DFT results

cubic LaB6 (lanthanum hexaboride) [Pm-3m] was studied in GGA-PBEsol, where its density of states within about 0.2 eV of the Fermi energy equals 0.127 states/eV per atom, its polycrystalline shear modulus in the Voigt-Reuss-Hill approximation equals 132.0 GPa, its Hill-averaged Young's modulus equals 318.5 GPa, its second-order elastic constant C11 equals 489.9 GPa, its second-order elastic constant C12 equals 26.25 GPa and its second-order elastic constant C44 equals 88.88 GPa. When it is measured, the Young's modulus is 479 GPa (298 K), the C11 is 453.3 GPa (single crystal, 300 K, sound velocity), the C12 is 18.2 GPa (single crystal, 300 K, sound velocity) and the C44 is 84 GPa (single crystal, 200 K, ultrasonic).